First-principles data

formula & system & functional & remark & result \\
\hline
amorphous Si3N4 with 4.3 NH2 and 4.3 NH per nm² & H2 adsorbed on a full inhibitor layer of methanesulfonic acid (bound by MeSO3H + NH2* → CH3SO3* + NH3; 3.4 per nm²), 1.16 nm² cell, gas at 10 Pa & transition-state theory on optB88-vdW//r²SCAN+rVV10 & r2SCAN+rVV10 missed its lab check on layers' densities and losses; one patch of a glass that a learned potential made; the slab has a lower form & log10 of the equilibrium fractional coverage by the intact molecule, ignoring reactions (250 °C) -7.4 \\
complexation equilibrium [Cu(H2O)6]²⁺ + H2NSO3⁻ ⇌ [Cu(H2NSO3)(H2O)5]⁺ + H2O in water & ligand, in any protonation state: sulfamate & r²SCAN-D4/SMD//B3LYP-D4 with 12 explicit outer waters & the same calculation in ωB97M-V/SMD missed its lab check; the method's mean absolute error on like measurements is 1.9 log units & log10 of the binding constant at 25 °C 2.8 \\
Hf0.5Zr0.5O2, tetragonal, S.G. P42/nmc, 6.25% of cation sites occupied by Si & clamped to the polar phase's (001) plane at 0% biaxial strain, in its own lowest orientation, one quasi-random Hf15Zr15Si2O64 cell & DFT-LDA & the same calculation in r2SCAN+rVV10 missed its lab check; the tetragonal cell is distorted, and is tetragonal only on average; linear only in small fields & mean static permittivity (at fixed strain) 32.3; static permittivity normal to the film (at fixed strain, with its fourfold axis in the film's plane) 36.0; lowest principal static permittivity (at fixed strain) 19.5; middle principal static permittivity (at fixed strain) 30.6; highest principal static permittivity (at fixed strain) 46.8 \\
isolated neutral He–Ir diatomic system & lowest electronic state found, spin-unrestricted & scalar-relativistic r²SCAN & spin-contaminated, so the true ground state's may differ & net number of unpaired spins (1.6 Å apart) 1 \\
H atom transfer from adsorbed CH3NH2 to the Al-terminated Al3Ti(110) surface, leaving CH2NH2* & - & harmonic transition-state theory on r²SCAN+rVV10//rev-vdW-DF2 & the same calculation in rev-vdW-DF2 missed its lab check on barriers; a lower minimum than the products' lies just after the saddle & log10 of the backward rate constant in s⁻¹ (300 °C, per site at unit coverages) 1.9 \\
NH(a) → H(a) + N(a) dissociation step on the Co/Si-terminated CoSi2(110) facet & - & harmonic transition-state theory on r²SCAN+rVV10//rev-vdW-DF2 & the same calculation in rev-vdW-DF2 missed its lab check on barriers & log10 of the forward rate constant in s⁻¹ (200 °C) -4.0; log10 of the forward rate constant in s⁻¹ (300 °C) -1.0; log10 of the forward rate constant in s⁻¹ (400 °C) 1.1; log10 of the backward rate constant in s⁻¹ (300 °C, per site at unit coverages) 5.1 \\
amorphous Ga-Zn oxide (Ga:Zn = 1:5) & O atom (neighbours Zn at 1.98 Å (which has 3 O), Zn at 1.99 Å (4 O), Zn at 2.01 Å (4 O), Zn at 2.07 Å (4 O); 2.41 Å from the defect) at an O vacancy holding two H (charge +1; as two H on metals; the missing O was bonded to 2 Ga and 1 Zn; nearest metals Ga at 1.7 Å, Zn at 1.8 Å, Ga at 2.9 Å, Zn at 3.5 Å and Zn at 3.5 Å) & DFT (r2SCAN) & a learned potential made the glass; this form is never the stable one in HSE06 & isotropic ¹⁷O hyperfine coupling -33.7 MHz; principal ¹⁷O hyperfine value (smallest in size) -11.3 MHz; principal ¹⁷O hyperfine value (middle in size) -11.7 MHz; principal ¹⁷O hyperfine value (largest in size) -78.1 MHz \\
3C-SiC & substitutional nickel impurity at the silicon site, charge -1, 3 unpaired electrons, no free-carrier scattering, 1e20 defects/cm³ & r²SCAN + T-matrix and Boltzmann transport & this method missed its lab check on dopants that give free carriers; leaves out scattering by the defect's spin or reorientation & mean phonon-defect scattering rate from the mass change alone (2 THz) 0.085 ns⁻¹; mean phonon-defect scattering rate from the mass change alone (3 THz) 0.52 ns⁻¹; mean phonon-defect scattering rate from the mass change alone (4 THz) 2.2 ns⁻¹; mean phonon-defect scattering rate from the mass change alone (6 THz) 29 ns⁻¹; mean phonon-defect scattering rate from the mass change alone (8 THz) 110 ns⁻¹; mean phonon-defect scattering rate from the mass change alone (12 THz) 43 ns⁻¹ \\
CH3CH2I* on Pt(111) & - & RPBE//rev-vdW-DF2 & the same calculation in rev-vdW-DF2 missed its lab check & adsorption energy (negative if bound) -0.16 eV; formation energy (against CH4(g), HI(g) and H2(g)) 1.31 eV \\
aqueous conversion of [Cd(H2PO4)(H2O)5]⁺ (octahedral, singlet, ligand bound by 1 phosphoryl O, protonated at phosphoryl O ×2) to [Cd(H2PO4)(H2O)6]⁺ (pentagonal bipyramidal, singlet, ligand bound by 1 phosphoryl O, protonated at phosphoryl O ×2) & balanced by liquid water; ligand, in any protonation state: phosphate & LC-ωPBE-D3(BJ)/SMD//B3LYP-D4 with no outer waters & not checked against measurements & standard Gibbs energy change at 25 °C 22.0 kJ/mol \\
gaseous MnO(OH) & name: hydroxooxomanganese & ωB97X-D3(BJ) & - & Hirshfeld charge on the Mn atom 0.61 e; Hirshfeld charge on the lone O on the central Mn -0.34 e; Hirshfeld charge on the hydroxo ligand -0.27 e; Hirshfeld spin population on the Mn atom 4.54; Hirshfeld spin population on the lone O on the central Mn -0.67; Hirshfeld spin population on the hydroxo ligand 0.13 \\
amorphous Ir45Ta55 with one added Mo atom & relaxed from the largest voids, mean over sites & RPBE on r²SCAN geometries & not checked against measurements; a learned potential made the glass & solution energy (against bulk Mo) 0.51 eV; solution energy at the easiest hop's saddle (against bulk Mo) 1.98 eV \\